DFT results

## perovskite LaAlO3, (001) film at 0% biaxial strain, space group C2/c, pseudocubic axes a ≤ b
PBEsol on r2SCAN+rVV10 geometries results
remark: not checked against measurements; its symmetry isn't settled
a-axis Born effective charge averaged over the La atoms: 4.44 e
average Born effective charge of La along the b axis: 4.44 e
mean Z*cc(La): 4.45 e
a-axis Born effective charge averaged over the Al atoms: 2.92 e
average Born effective charge of Al along the b axis: 2.92 e
mean Z*cc(Al): 2.91 e